Simulation summary

Q: What does r2SCAN meta-GGA give for In₃Ga₂AsSb₄ (No. 160) (cell parameters taken from In₃Al₂AsSb₄) (remark: without LO-TO splitting)?
A: The highest optical phonon frequency at Γ is 240 cm-1.